Simulation summary

Q: What does HSE06+D3 give for a sheet of Hf2S3Se in Pm, monoclinic (3 layers thick) (remark: doubtful)?
A: The ionization energy is 6.62 eV.

Task: estimate the r2SCAN meta-GGA result for the (100) surface plane of RbNa2SbO4 in I-42m, tetragonal (11.9 Å thick layer).
Answer: ionization energy 6.61 eV

Q: What does r2SCAN meta-GGA give for the (010) surface plane of calcium yttrium oxide CaYO4 in Cm, monoclinic (7.5 Å thick layer)?
A: The ionization energy is 5.25 eV.

Task: estimate the r2SCAN meta-GGA result for the (11-20) surface of CaAuAs in P63mc (6.6 Å film).
Answer: ionization energy 4.57 eV

Task: estimate the r2SCAN meta-GGA result for the (11-20) surface plane of HgZn2S2Se in R3m, rhombohedral (9.8 Å thick layer).
Answer: ionization energy 5.70 eV

Q: What does HSE12s give for the (110) surface of SrCaSi in F-43m (12.9 Å film)?
A: The ionization energy is 3.28 eV.

Q: What does HSE12 give for the (11-20) surface plane of BeCd3S2Te2 in R3m, rhombohedral (6.3 Å thick layer)?
A: The ionization energy is 6.25 eV.

Q: What does HSE06 hybrid DFT give for the (010) surface plane of Mg2Zn3S4Se in Imm2, orthorhombic (7.8 Å thick layer)?
A: The ionization energy is 6.67 eV.

Task: estimate the r²SCAN+D4 result for the (110) surface plane of francium telluride Fr2Te3 in Cmc2_1, orthorhombic (6.9 Å thick layer).
Answer: ionization energy 4.07 eV

Q: What does r2SCAN meta-GGA give for the (001) surface plane of NdSF in P4/nmm, tetragonal (20.4 Å thick layer)?
A: The ionization energy is 6.67 eV.

Task: estimate the r²SCAN+SOC result for the (10-10) surface plane of rhombohedral barium bismuthate (3.6 Å thick layer).
Answer: ionization energy 5.28 eV

Q: What does DFT (PBEsol) give for the (010) surface plane of scandium indium nitride ScInN2 in Pmc2_1, orthorhombic (12.2 Å thick layer)?
A: The ionization energy is 5.28 eV.

Q: What does DFT-LDA give for the (100) surface plane of gallium aluminum phosphide Ga3Al2P5 in Imm2, orthorhombic (5.8 Å thick layer)?
A: The ionization energy is 5.71 eV.

Task: estimate the HSE06 hybrid DFT result for the (001) surface plane of scandium gallium aluminum oxide ScGa2AlO6 in C2/c, monoclinic (5.2 Å thick layer).
Answer: ionization energy 8.08 eV

Q: What does DFT-LDA give for the (100) surface plane of Ag2SnS2Te in Cmc2_1, orthorhombic (6.1 Å thick layer)?
A: The ionization energy is 5.61 eV.

Task: estimate the r2SCAN meta-GGA result for the (001) surface plane of Tl2RuCl2Br4 in C2/m, monoclinic (5.8 Å thick layer).
Answer: ionization energy 6.19 eV